Computed values

r2SCAN meta-GGA predicts that As at the C position in boron carbide (Cm) (2a site, CN = 6 (B), d<sub>avg</sub> = 1.74 Å) has a d<sub>NN</sub>(As–B) at q = +1 of 1.86 Å, an off-center displacement of As (charge state +1) of 0.17 Å, a d<sub>NN</sub>(As–B) at q = -1 of 1.90 Å and an off-center displacement of As (charge state -1) of 0.28 Å.